When the stepwise complex formation reaction [GaF(H2O)5]²⁺ + F⁻ ⇌ [GaF2(H2O)4]⁺ + H2O in aqueous medium is calculated with r²SCAN-D4/SMD//B3LYP-D4 with no outer waters (remark: the same calculation in ωB97M-V/SMD missed its lab check; the method's mean absolute error on like measurements is 8.8 log units), the log K for binding at 25 °C is 24.0.

When the stepwise complex formation reaction [SnCl2(H2O)4]²⁺ + Cl⁻ ⇌ [SnCl3(H2O)3]⁺ + H2O in aqueous medium is calculated with r²SCAN-D4/SMD//B3LYP-D4 with 12 explicit outer waters (remark: the same calculation in ωB97M-V/SMD missed its lab check; the method's mean absolute error on like measurements is 1.9 log units), the log K for binding at 25 °C is 2.8.